First-principles data

According to r2SCAN+rVV10//rev-vdW-DF2, the reaction SiHN(C(CH3)(NCH3))(CH3)* → SiN(C(CH3)(NCH3))(CH3)* + H* on Si-terminated NiSi2(111) (remark: not checked against measurements) has a reaction energy for separately adsorbed reactants and products of -0.01 eV.
According to r2SCAN+rVV10//rev-vdW-DF2, CHOH* → CH* + OH* on Al-terminated θ-CuAl2(001) (remark: not checked against measurements) has a reaction energy for separately adsorbed reactants and products of -1.81 eV.
According to HSE06-D3(BJ)//r2SCAN+rVV10, bis(ethylcyclopentadienyl)ruthenium adsorbed on a full inhibitor layer of acetic acid (bound by AcOH + OH* → C2H3O2* + H2O; 5.7 per nm²), less one molecule per cell, on wurtzite CoO(0001) with 5.7 bridging OH per nm² (a model of native cobalt oxide) (lateral cell area: 1.40 nm²) (remark: not checked against measurements) has a molecular ΔE_ads (negative for binding) of -0.80 eV.
At the PBE0-D3(BJ)/SMD//B3LYP-D4 level, the cleavage of the Si–N bond of the silicon nitride cluster model Si(NH2)2(OH)-N(SiH3)2 by HF in aqueous solution (3 added explicit waters, c(etchant) = 1 mol/L, along the associative path) (remark: this method missed its lab check; in ωB97M-V/SMD it lies below a neighboring minimum, so is no barrier from that side) shows a ΔG(TS4) vs. separated reactants (H transfer, 25 °C) of 5.7 kJ/mol.
According to r2SCAN-D4//ωB97X-D3(BJ), the gas-phase electron-impact dissociative ionization e + SiFBrI → SiFI⁺ + Br + 2e (remark: not checked against measurements) has a minimum energy thermochemically required for the reaction at 0 K of 11.69 eV.
At the HSE06 on r2SCAN geometries level, an In atom (bonded to 6 O at 2.10 to 2.32 Å) in amorphous indium gallium oxide with an atomic In:Ga ratio of 1:5 (sample 2, generated by quenching, no defect introduced) (remark: such values missed their lab check, which had only other elements; a learned potential made the glass) shows a ¹¹⁵In quadrupolar coupling constant C_Q of 227 MHz.
At the optB88-vdW//r2SCAN+rVV10 level, the reaction [C2H3O2]* + Hf(MeCp)2Me(OMe) → Me* + [C2H3O2]Hf(MeCp)2(OMe) (Hf(MeCp)2Me(OMe) = methoxo(methyl)bis(methylcyclopentadienyl)hafnium) at a full inhibitor layer of acetic acid (bound by AcOH + NH2* → C2H3O2* + NH3; 4.3 per nm²) on amorphous Si3N4 with 4.3 NH2 and 4.3 NH per nm² (1.16 nm² cell) (remark: not checked against measurements; its edge-sharing tetrahedra may be unusually reactive; one patch of a glass that a learned potential made; the separated products may be too high; the slab has a lower form) shows a reaction energy including product desorption, relative to the separated reactants of -0.45 eV.
According to LAK, Ru on Si's site in a stack of amorphous SiO2 between Ru(0001) electrodes with 1.1 more O per nm² (2.1 Å from the electrode surface plane at interface 1, coordinated by 4 O, 10.5×10¹³ cm⁻²) (remark: one site in one model; includes another atom's leaving its site; only its sign was checked against measurements) has a shift of the metal/oxide barrier for electrons (positive toward higher effective work function) of 0.77 eV.
At the HSE06 ΔSCF on r2SCAN+rVV10 geometries level, a surface Al atom (bonded to 5 O; 0.7 Å below the adsorbate-free surface's top heavy atom) beside reacted SiH2 (split into Si (on O) and 2 × H (on Al)) on bare, unpassivated (0001) surface of the α polymorph of Al2O3 (θ = 0.73 nm⁻²) (remark: its lab check passed, but had no case like this; its calibration, in a metal, may not carry over; other products may be lower) shows an E_B(Al 2p3/2) (adsorbate-free surface E_vac = 0, calibrated to one experimental line) of 78.68 eV.
At the r2SCAN on r2SCAN+rVV10 geometries level, a C atom (bonded to 3 H and C; one of 4 alike) of gaseous bis(acetylacetonato)palladium (Pd(acac)2) (isolated molecule) shows a ground-state Bader charge of C of -0.05 e and a C Bader charge (core-hole state, incl. hole charge) of -1.12 e.
At the HSE06 on r2SCAN geometries level, cleavage on the (110) plane of PbS (Fm-3m) (with a stepped cut in a cell of 5.98 × 8.45 Å) (remark: not checked against measurements; may depend on the slab's thickness) shows a relaxed cleavage energy (sum over both faces, most stable structure found in r2SCAN) of 0.504 J/m^2.
At the r2SCAN+rVV10//rev-vdW-DF2 level, the reaction NH* → H* + N* on Hf/N-terminated HfN(100) (remark: not checked against measurements; the program warned about an electronic state) shows a reaction energy for separately adsorbed reactants and products of 0.78 eV.
According to transition-state theory on HSE06-D3(BJ)//r2SCAN+rVV10, MoCl5 adsorbed on a full inhibitor layer of aniline (bound by aniline → C6H6N* + H*; 1.7 per nm²) on HfO2 (amorphous, bare surface) (lateral cell area: 1.19 nm²) (remark: not checked against measurements; one patch of a glass that a learned potential made; with estimated vibrations) has an activation energy for molecular desorption from the Arrhenius equation at 400 °C of 2.71 eV, a log10(k_des/s⁻¹) for molecular desorption at 250 °C of -7.3, a log10(k_des/s⁻¹) for molecular desorption at 400 °C of -1.4 and a log10(k_des/s⁻¹) for molecular desorption at 550 °C of 2.3.
According to PBE0-D3(BJ)//ωB97X-D3(BJ), gaseous Ir(OH)2 (name: dihydroxoiridium) (remark: a ground state's spin is unsure) has a ΔE_el(doublet → quartet) of 0.04 eV.
At the r2SCAN+rVV10 level, the reaction Si-Si + H2O → Si-OH + H-Si of one molecule with one Si-Si bond in Si44O66 model of amorphous SiOₓ with x = 1.5 (at one 2.33 Å bond picked as typical, with the attacked Si bonded to 3 O and 1 Si, and the leaving Si to 1 O and 3 Si at angles of 104°, 108° and 114° to the bond, at the transition state) (remark: the glass is a bond-switching model; other bonds change too; the highest of 2 saddles) shows an imaginary frequency ν‡ with the rest of the glass network frozen of 703 1/cm, an attacked silicon to leaving silicon distance of 2.33 Å, an internuclear distance r between the attacked silicon and the oxygen of the attacking molecule of 1.94 Å, a distance of the transferred hydrogen atom from the molecule's oxygen atom of 1.57 Å and an interatomic distance between the departing Si and the migrating H of 1.62 Å.
At the ωB97X-D3(BJ) level, the gas-phase abstraction In(CH3)3 + H → In(CH2)(CH3)2 + H2 shows a ΔS‡(298 K, 1 bar) relative to separated reactants on the doublet surface of -88.8 J/(mol K) and a zero-point energy correction to the activation enthalpy from separated reactants (doublet pathway) of -5.1 kJ/mol.
At the ωB97M-V//ωB97X-D3(BJ) level, the gas-phase dissociation GaH(OtBu)⁻ → GaH + OtBu⁻ (remark: not checked against measurements) shows an energy of dissociation at 0 K of 2.11 eV.
According to DFT-r2SCAN, an O vacancy near the interface of amorphous HfO2 on amorphous In3GaZn2O8 (1.4 Å into the amorphous HfO2 from interface 2, total charge +2, reaction: H in the O vacancy + H on a nearby anion → the vacancy + H2) (remark: one path at one site in one model; the H2 is bound to the site; an end point may not be fully relaxed; may include a change elsewhere in the stack; not checked against measurements) has a reverse energy barrier of 0.36 eV.
According to transition-state theory on r2SCAN-D4//PBE0-D3(BJ), the gas-phase reaction WF6 + SiH4 → WHF5 + SiH3F (remark: not checked against measurements) has a log10 of the pseudo-first-order rate constant in s⁻¹ at 100 Pa of co-reactant and 200 °C of -8.3, a log10 of the pseudo-first-order rate constant in s⁻¹ at 100 Pa of co-reactant and 300 °C of -6.3 and a log10 of the pseudo-first-order rate constant in s⁻¹ at 100 Pa of co-reactant and 400 °C of -4.9.
At the TASK on r2SCAN geometries level, Sb-doped 3C-SiC (F-43m, 7.6×10²⁰ cm⁻³, 1.56% of C sites substituted) (periodic neutral impurities, r2SCAN lattice of the undoped host, spin-orbit coupling neglected) (remark: not checked against measurements; the valence band edge is ill-defined) shows a doping-induced shift of the lowest sublevel of the split valence band edge of -0.194 eV, a spectral weight (SW) of the lowest of the levels split from the top of the valence band of 58 %, a shift caused by doping in the second lowest of the levels split from the top of the valence band of 0.369 eV and a spectral weight of the second-lowest VBM-derived level of 39 %.
According to rev-vdW-DF2, iPr-dad adsorbed on Si-terminated CoSi2(111) (iPr-dad: 1,4-diisopropyl-1,4-diazabutadiene) (remark: this method missed its lab check on binding energies) has an adsorption free energy in the harmonic approximation at 200 °C and 10 Pa of -0.88 eV, an adsorption free energy in the harmonic approximation at 300 °C and 10 Pa of -0.55 eV and an adsorption free energy in the harmonic approximation at 400 °C and 10 Pa of -0.22 eV.
At the HSE06 on r2SCAN geometries level, an In atom (bonded to 5 O at 2.04 to 2.19 Å) in amorphous In-Ga-Zn oxide (In:Ga:Zn = 2:1:1) (defect-free, quenched sample 5) (remark: such values missed their lab check, which had only other elements; a learned potential made the glass) shows a ¹¹⁵In quadrupolar coupling constant C_Q of 271 MHz.
At the RPBE//rev-vdW-DF2 level, SiCl4 on Si/Ti-terminated Ti5Si3(0001) (remark: the same calculation in rev-vdW-DF2 missed its lab check on binding energies; its magnetic state may differ from rev-vdW-DF2's; the program warned about an electronic state; some starts fell apart, so it may be short-lived) shows an adsorption free energy in the harmonic approximation at 200 °C and 10 Pa of 0.28 eV, an adsorption free energy in the harmonic approximation at 300 °C and 10 Pa of 0.53 eV and an adsorption free energy in the harmonic approximation at 400 °C and 10 Pa of 0.76 eV.
According to HSE06 on r2SCAN geometries, an O atom (neighbours Ga at 1.81 Å (which has 3 O), Ga at 1.84 Å (4 O); 2.44 Å from the defect) at interstitial H (charge 0; as H on metal; nearest metals Ga at 1.7 Å, Ga at 2.7 Å, In at 2.9 Å, Ga at 3.0 Å and Ga at 3.1 Å) in non-crystalline In–Ga–Zn oxide with [In]:[Ga]:[Zn] = 1:2:1 (remark: a learned potential made the glass; this form is never the stable one in HSE06) has a ¹⁷O isotropic hyperfine coupling constant of -1.0 MHz, an oxygen-17 principal hyperfine parameter A of smallest magnitude of 42.0 MHz, an intermediate-magnitude principal value of the ¹⁷O hyperfine tensor of 43.0 MHz and a principal value of A(¹⁷O) with the largest magnitude of -88.0 MHz.
At the r2SCAN ΔSCF on r2SCAN+rVV10 geometries level, a C atom (in C12H13Ru; bonded to 2 H and 2 C; one of 2 alike) of reacted (benzene)(1,3-cyclohexadiene)ruthenium (split into C12H13Ru (on Al and Ru) and H (on Ru)) on RuAl(110) (clean surface) (θ = 1.00 nm⁻²) (remark: not checked against measurements; other products may be lower) shows an initial-state part of the C 1s shift (relative to C bonded to 2 H and 2 C in gaseous Ru(C6H6)(chd), after adding the adsorbate-free surface's work function) of 1.80 eV.
According to DFT (LDA), a 4-layer stack of BN in Ab Bc Ab Bc stacking (atomic planes listed from the bottom, A/B/C for anions and a/b/c for cations) (remark: not checked against measurements; the LDA lacks long-range dispersion) has a binding energy per pair of adjacent layers of 10.31 meV Å⁻².
According to HSE06+rVV10 on r2SCAN+rVV10 geometries, one W atom on free-standing monolayer 1H-MoS2 with a 21.8° tilt boundary of pentagons and heptagons, with Mo-Mo bonds (where it lands, in a periodic sheet of 120 atoms) (remark: the cell has a second, opposite boundary) has a HOMO energy referenced to vacuum at the atom-bearing face of -5.70 eV and an E_LUMO − E_vac (atom side) of -5.01 eV.
According to RPBE//r2SCAN+rVV10, the etch step (*Si)(*SiH)2SiF + HCl(g) → (*SiH)2SiClF + *SiH (HCl breaking the Si-Si back bond) on Si(110), with one H on each top Si atom (1.25 nm² cell) (remark: r2SCAN+rVV10 missed its lab check on barriers) has an intrinsic activation barrier (referenced to the adsorbed reactants) of 2.36 eV, a TS energy relative to isolated reactants of 2.35 eV and a reverse activation barrier of 2.53 eV.
According to HSE06 ΔSCF on r2SCAN geometries, Ga on Hf's site in HfZrO4 (Pc) (polar orthorhombic phase, Hf and Zr in alternate (001) planes, charge -1, atom: Hf with 7 O at 2.03 to 2.28 Å, 3.7 Å from the defect) (remark: such values missed their lab check, which had only other elements; the frozen core may make Hf's shifts 10 to 20% too large) has a Hf 4f binding energy shift with respect to the pristine bulk of -0.37 eV.
At the r2SCAN + spin-orbit coupling + Boltzmann transport with a constant mean free path level, MoGe2 (Pnma) (r2SCAN structure, axes b < a < c) (remark: not checked against measurements) shows a transverse orbital magnetoresistance ratio averaged over three axes for field times mean free path of 100 T nm of 2.8 %, a transverse orbital magnetoresistance ratio averaged over three axes for field times mean free path of 1000 T nm of 94 %, a relative resistivity change from orbital motion in a longitudinal magnetic field, averaged over three axes at Bℓ = 100 T nm of 0.80 % and a relative resistivity change from orbital motion in a longitudinal magnetic field, averaged over three axes at Bℓ = 1000 T nm of 13 %.
According to HSE06 on r2SCAN geometries, an O atom (bonded to 1 In, 1 Ga and 2 Zn; 2.99 Å from the defect) at interstitial H (charge +1; as a hydroxyl; nearest metals Ga at 2.4 Å, Zn at 2.5 Å, Zn at 2.7 Å, Zn at 2.8 Å and Ga at 3.0 Å) in non-crystalline InGaZnO4 (remark: such values missed their lab check; a learned potential made the glass) has a C_Q (e²qQ/h) of ¹⁷O of -2.47 MHz.
According to transition-state theory on r2SCAN+rVV10, the reaction SiH3CH3(g) → SiH2CH3* + H* (dissociative adsorption) at the two atoms of one dimer (bare Si and bare Si) on adsorbate-free Si(001)-2×1 with one C atom on the nearest crystallographically similar top site not bonded to the site (2.36 nm² slab cell) (remark: this method missed its lab check on barriers) has a log10 of the rate constant in s⁻¹ from the adsorbed state at 800 °C of 11.1 and a log10 of the rate constant in s⁻¹ from the adsorbed state at 1000 °C of 11.3.